Q: What does GGA-PBEsol give for the band of the rock of NH2 bonded to Si (3 modes per cell) at the reacting site after the step N-H* + MoO2Cl2 → N-MoO2Cl* + HCl on (2×1)-reconstructed Si(100) surface with each dimer capped by one NH₂ and one H and all NH₂ on the same side of the row (computational cell 1.2 nm² in area) (remark: not checked against measurements; the product may have lower forms; rough, from few k-points)?
A: The infrared intensity per cell, sum of the two in-plane polarizations is 190 km/mol.

Task: estimate the GGA-PBEsol result for the band of the Si-O stretch of OH bonded to Si (one mode per cell) at the reacting site before the step O-H* + SiMe3(NMe2) → O-SiMe3* + HNMe2 on α-quartz SiO₂(101̄0), vicinal silanol density 7.6 nm⁻² (computational cell 1.3 nm² in area) (remark: not checked against measurements; less sure, as it couples to atoms that were held; rough, from few k-points).
Answer: infrared intensity per cell, sum of the two in-plane polarizations 250 km/mol

Task: estimate the rev-vdW-DF2 result for the band of the rock of CH3 bonded to C (the 2nd highest in wavenumber of 4 such; 4 modes per cell) at the reacting site after the step N-H* + Mo(NtBu)2(NMe2)2 → N-Mo(NtBu)2(NMe2)* + HNMe2 on (0001) surface of β-Si₃N₄ bearing 6.0 NH₂ and 6.0 NH per square nanometer (computational cell 1.5 nm² in area) (remark: not checked against measurements; the product may have lower forms).
Answer: infrared intensity I⊥ (per cell, field perpendicular to the surface plane) 0.8 km/mol